Mn7NiCu4O16 (C2221, #20) / r2SCAN+U / density: 5.47 g/cm³ / energy above competing phases: 21 meV/atom / states at Fermi level: 0.12 per eV per atom
ScHfO3F (P21/c) / r²SCAN / density: 7.01 g/cm³ / energy above competing phases: 2 meV/atom / cohesive energy: 7.24 eV/atom
Au9Ag4 (Fm-3m, #225) / r²SCAN / density: 15.76 g/cm³ / energy above competing phases: 27 meV/atom / cohesive energy: 3.26 eV/atom / states at Fermi level: 0.27 per eV per atom
TaCsF6 (R-3, #148) / r²SCAN / density: 4.89 g/cm³ / energy above competing phases: -64 meV/atom / cohesive energy: 5.28 eV/atom
RhCuAl2 (Cmme) / r²SCAN / density: 6.94 g/cm³ / energy above competing phases: -39 meV/atom / cohesive energy: 4.88 eV/atom / states at Fermi level: 0.08 per eV per atom
Be10Se11 (C2/m, #12) / r2SCAN+rVV10 / density: 4.27 g/cm³ / energy above competing phases: 46 meV/atom / cohesive energy: 4.11 eV/atom
Zr2Si3Se (Cmcm, #63) / r²SCAN / density: 5.41 g/cm³ / energy above competing phases: 3 meV/atom / cohesive energy: 5.58 eV/atom / states at Fermi level: 0.18 per eV per atom
Hf3ScN4 (P63/mmc, #194) / r²SCAN / density: 11.44 g/cm³ / energy above competing phases: 4 meV/atom / cohesive energy: 7.29 eV/atom / states at Fermi level: 0.25 per eV per atom
Pb3Zr6C4 (P-6m2, #187) / r²SCAN / density: 8.67 g/cm³ / energy above competing phases: 34 meV/atom / cohesive energy: 6.41 eV/atom / states at Fermi level: 0.23 per eV per atom
Fe6Au2Si (I4/mmm) / r²SCAN / density: 10.81 g/cm³ / energy above competing phases: 70 meV/atom / cohesive energy: 4.43 eV/atom / states at Fermi level: 0.38 per eV per atom
ZnFe3 (P42/mcm, #132) / r²SCAN / density: 7.97 g/cm³ / energy above competing phases: 20 meV/atom / cohesive energy: 3.86 eV/atom / states at Fermi level: 0.51 per eV per atom
Al9Nb4Zr2Mg2Sc3 (R3m, #160) / r²SCAN / density: 4.49 g/cm³ / energy above competing phases: 44 meV/atom / cohesive energy: 4.63 eV/atom / states at Fermi level: 0.48 per eV per atom
Al2RuCa (Cmcm, #63) / r2SCANh / density: 4.06 g/cm³ / energy above competing phases: 182 meV/atom
SnCdAg2S4 (Pm, #6) / r2SCAN+rVV10 / density: 4.90 g/cm³ / energy above competing phases: 74 meV/atom / cohesive energy: 3.30 eV/atom / states at Fermi level: 0.01 per eV per atom; vs observed: SnCdAg2S4 (orthorhombic): density 4.9521 g/cm³ (X-ray density)
Ni2W(CN)8 (I4/mcm) / r²SCAN / density: 2.27 g/cm³ / energy above competing phases: 420 meV/atom / cohesive energy: 5.79 eV/atom
Cs8Zn11GeS16 (P1) / r²SCAN / density: 4.15 g/cm³ / energy above competing phases: 40 meV/atom / cohesive energy: 3.13 eV/atom
Ga2Zn3IrNi6 (P-3m1, #164) / r²SCAN / density: 10.12 g/cm³ / energy above competing phases: 106 meV/atom / cohesive energy: 3.96 eV/atom / states at Fermi level: 0.51 per eV per atom
ordered W0.5Mo0.5O3 (Pmn21, #31) / r2SCAN+D4 / density: 6.23 g/cm³ / energy above competing phases: 54 meV/atom
Mg2OTe (P4/nmm) / r²SCAN / density: 4.54 g/cm³ / energy above competing phases: 148 meV/atom / cohesive energy: 4.00 eV/atom
Al2Ce (I41/amd, #141) / r²SCAN / density: 4.37 g/cm³ / energy above competing phases: 86 meV/atom / cohesive energy: 4.15 eV/atom / states at Fermi level: 0.88 per eV per atom; vs observed: Al2Ce (Fd-3m): density 4.924 g/cm³ (X-ray density)
GaNb3Si5 (Cmcm, #63) / r²SCAN / density: 5.98 g/cm³ / energy above competing phases: 101 meV/atom / cohesive energy: 5.47 eV/atom / states at Fermi level: 0.42 per eV per atom
TaMn2Cu3Rb6Se4S8 (Fddd, #70) / r²SCAN / density: 3.84 g/cm³ / energy above competing phases: 40 meV/atom / cohesive energy: 3.71 eV/atom
Ta5W17GeBi (I4mm) / r²SCAN / density: 17.43 g/cm³ / energy above competing phases: 83 meV/atom / cohesive energy: 7.58 eV/atom / states at Fermi level: 0.38 per eV per atom
V2Ba3Tl4O8TeBr2 (P-3m1, #164) / r²SCAN / density: 6.07 g/cm³ / cohesive energy: 4.78 eV/atom
Hf2MgN3F (R-3m, #166) / r2SCAN+rVV10 / density: 9.21 g/cm³ / energy above competing phases: 110 meV/atom / cohesive energy: 6.54 eV/atom
TlSbO2 (Pbcm, #57) / r2SCAN+rVV10 / density: 7.20 g/cm³ / energy above competing phases: 86 meV/atom / cohesive energy: 3.85 eV/atom
Bi2AgTe4 (R-3m, #166) / r2SCAN+rVV10 / density: 7.83 g/cm³ / energy above competing phases: 49 meV/atom / cohesive energy: 2.77 eV/atom / states at Fermi level: 0.60 per eV per atom
La2PdGe6 (Cmce) / r²SCAN / density: 6.97 g/cm³ / energy above competing phases: -2 meV/atom / cohesive energy: 4.57 eV/atom / states at Fermi level: 0.23 per eV per atom; vs observed: La2PdGe6 (La2AlGe6 type, C2/m): density 7.09 g/cm³ (single crystal, X-ray density, single-crystal X-ray diffraction)
SmCo2P2 (P4/nmm) / r²SCAN / density: 7.74 g/cm³ / energy above competing phases: 40 meV/atom / states at Fermi level: 0.45 per eV per atom
CdPdSb (F-43m, #216) / r²SCAN / density: 8.61 g/cm³ / energy above competing phases: -31 meV/atom / cohesive energy: 2.95 eV/atom / states at Fermi level: 0.34 per eV per atom
Ni4SnGe (P21/m) / r²SCAN / density: 9.33 g/cm³ / energy above competing phases: 74 meV/atom / cohesive energy: 4.46 eV/atom / states at Fermi level: 0.54 per eV per atom
SnPtPd5Si2 (Pm, #6) / r²SCAN / density: 10.97 g/cm³ / energy above competing phases: 34 meV/atom / cohesive energy: 4.95 eV/atom / states at Fermi level: 0.20 per eV per atom